{"compound": "V- and N-doped o-ZrO₂ (Pca2₁), V on 6.25% of cation sites and N on 3.12% of anion sites", "system": "relaxed lattice parameters and positions (zero stress), one Zr₃₀V₂O₆₂N₂ SQS, no configurational averaging", "method": "r²SCAN+rVV10", "effective coordination number of vanadium": 3.9, "average first-shell bond length of V [Å]": 1.828, "effective coordination number of zirconium": 6.6, "average first-shell bond length of Zr [Å]": 2.139, "effective coordination number of oxygen": 3.3, "average first-shell bond length of O [Å]": 2.129}